Calculated properties

HSE06-D3//r2SCAN+rVV10 predicts that CHF<sub>3</sub> adsorbate on Si–CH<sub>3</sub>-functionalized α-cristobalite SiO<sub>2</sub>(101) (Si–CH<sub>3</sub>: 4.9 nm⁻²) (non-dissociative adsorption, θ = 0.61 nm⁻²) (remark: not checked against measurements) has an adsorption energy (negative if bound) of -0.24 eV.